Computed values

r²SCAN+rVV10 run on WMoSSe3 (space group P2/m) (remark: doubtful) finished: electron band mass = 0.60 m0
PBEsol run on GaInZn, slab cut parallel to the (001) plane, film thickness ~12 Å, plane indexed on the ordered lattice, Cd replacing the outermost Ga atoms (remark: doubtful) finished: D(E) averaged from about 0.2 eV below to about 0.2 eV above EF = 0.414 states/eV per atom
AM05 run on orthorhombic Pb₂PtCaO₆ (space group Cmmm, #65), Hᵢ⁰, relative to the pure elements, supercell of 30 atoms (remark: doubtful: it includes the strain energy of another functional's geometry) finished: energy of formation = -0.53 eV
LDA run on cubic PtScRa₂O₆ (space group Fm3̄m, #225), Ni_Pt, 1/4 substitution (remark: doubtful: it includes the strain energy of another functional's geometry) finished: substitution energy = 1.24 eV
DD-PBE0 run on cubic VFrN₂ (space group Fd3̄m, #227) finished: calculated largest eigenvalue gap in the neighborhood of the Fermi level = 0.941 eV, calculated HOMO-LUMO energy gap ΔEHL = 0.941 eV
HSE06 run on Sc3Ga2N5 (space group Immm) finished: lattice constant a = 3.099 angstrom, lattice parameter b = 4.442 angstrom, c = 15.41 angstrom, crystal density = 5.391 g/cm3, avg. NN distance rNN = 2.162 angstrom, shortest interatomic distance = 2.142 angstrom
PBEsol+DMFT run on monoclinic GaCaLiN₂ (space group P2₁/c, #14), Co_Li, 25% Co-doped finished: largest persistent d-electron local moment in the paramagnet = 1.886 μ_B, max. instantaneous d moment = 1.966 μ_B
HSE06 run on hexagonal Ga₂Pd₄ZrSc (space group P6̄m2, #187), Ag_Pd (next to 3 Ga, 4 Pd, 3 Sc and 1 Zr), 1/16 substitution finished: substitution energy = 1.48 eV
BLYP run on tetragonal Ga₂Ca₂Sr (space group P4/mbm, #127), (100) surface plane, 12.3 Å thick film (remark: doubtful) finished: D(E) averaged from about 0.2 eV below to about 0.2 eV above EF = 0.802 states/eV per atom
PBEsol run on Mg2B (space group C2/m) (remark: doubtful: it relaxed to a cell whose proportions differ from the given one's by over 8%) finished: D(E) averaged from about 0.2 eV below to about 0.2 eV above EF = 0.317 states/eV per atom
r2SCAN run on orthorhombic ordered In₀.₅Ga₀.₅P₀.₅Sb₀.₅ (space group Pmm2, #25), In_Sb⁰ (next to 4 In), cell size N_atoms = 32 finished: calculated HOMO-LUMO energy gap ΔEHL = 0.000 eV
PBEsol run on rhombohedral NiSrSi₂ (space group R3m, #160), (112̄0) surface plane, 5.8 Å thick film finished: workfunction = 3.46 eV
r²SCAN+rVV10 run on tetragonal Lu₂Ba₂O₅ (space group P4/mmm, #123), N_O (6-fold site), 1/20 substitution finished: total magnetization of the cell = 1 μ_B, largest single-site spin moment (m_max) = 0.494 μ_B
vdW-DF-cx run on CsRhSe2 (space group P-3m1) finished: calculated largest eigenvalue gap in the neighborhood of the Fermi level = 0.845 eV, calculated HOMO-LUMO energy gap ΔEHL = 0.845 eV
PBEsol run on HfSn2Se6 (space group P-31m), sheet, 1 layer finished: ionisation energy = 6.11 eV
r2SCAN run on tetragonal Sn₂PbSSe₂ (space group I4/mmm, #139), V_Sn⁰, cell size N_atoms = 30 finished: average outward breathing displacement of the defect's nearest neighbours = 0.107 angstrom
r2SCAN run on orthorhombic CaSrGeS₄ (space group Fdd2, #43) finished: electron band mass = 0.66 m0
r2SCAN run on rhombohedral Y₂PTe (space group R3̄m, #166) finished: lattice constant a = 4.125 angstrom, c = 21.14 angstrom, crystal density = 5.380 g/cm3, avg. NN distance rNN = 2.888 angstrom, shortest interatomic distance = 2.805 angstrom
PET-MAD-S 1.6 (machine-learned potential) run on orthorhombic LaInO3 (space group Pnma), Y substituting for In, 1 in 8 finished: substitution energy = -4.81 eV
r²SCAN+rVV10 run on tetragonal Al₅Ni₂Ti (space group I4/mmm, #139), Heᵢ⁰, cell size N_atoms = 32 finished: D(E) averaged from about 0.4 eV below to about 0.4 eV above EF = 0.329 states/eV per atom
PBEsol run on RbMgCrBr6 (space group P312) (remark: doubtful) finished: directional harmonic mean hole mass ⟨1/mh*⟩⁻¹ = 6.832 m0
rev-vdW-DF2 run on CaRuRhC2 (space group I-4m2), (100) surface, 3.7 Å film (remark: doubtful: it includes the strain energy of another functional's geometry) finished: surface energy per unit area = 1.51 J m⁻²
MACE-MPA-0 (machine-learned potential) run on Ge3Si (space group R3m), neutral Ge vacancy (site 3 of 6), 72-atom cell, Ge-rich finished: energy of formation = 2.18 eV
LDA run on alpha-germanium selenide (space group Pnma, #62), Co_Ge, 1/16 substitution (remark: doubtful: it includes the strain energy of another functional's geometry) finished: substitution energy = 2.11 eV
HISS run on monoclinic TiZr₂N₂ (space group C2/m, #12) finished: D(E) averaged from about 0.4 eV below to about 0.4 eV above EF = 0.278 states/eV per atom
vdW-DF3-opt1 run on orthorhombic NiCoSi (space group Pnma, #62), Cr_Si, 1/8 substitution (remark: doubtful: the average over energy may be far from the value at the Fermi level itself, and can even change the other way) finished: D(E) averaged from about 0.4 eV below to about 0.4 eV above EF = 0.830 states/eV per atom
PBEsol run on tetragonal indium arsenide (space group P4₂/mnm, #136), Hᵢ⁰, 32-site supercell, μ_In at the In-rich limit (remark: doubtful) finished: energy of formation = 0.89 eV
r2SCAN run on B11 AuTi (space group P4/nmm, #129) finished: D(E) averaged from about 0.4 eV below to about 0.4 eV above EF = 0.534 states/eV per atom
SOGGA run on PdCoGe (space group P-62m), Mn substituting for Co, 1 in 9 (remark: not the ground state; doubtful: it includes the strain energy of another functional's geometry) finished: substitution energy = -0.50 eV
MACE-MPA-0 (machine-learned potential) run on monoclinic Ga₂Mn₂Sc₂C (space group C2/m, #12), (010) surface plane, 8.2 Å thick film finished: surface energy per unit area = 1.69 J m⁻²
HSE06 run on orthorhombic ordered HgSe₀.₂₅Te₀.₇₅ (space group Pmn2₁, #31), Hᵢ⁰, relative to the pure elements, supercell of 32 atoms (remark: doubtful: it includes the strain energy of another functional's geometry) finished: energy of formation = 1.38 eV
HSE06 run on Bi₂SSe₂, V_Se⁰ (6-fold site) in a sheet, cell size N_atoms = 35 finished: thickness excluding van der Waals radii = 6.909 angstrom, average outward breathing displacement of the defect's nearest neighbours = -0.084 angstrom, maximum atomic displacement in the host lattice = 0.265 angstrom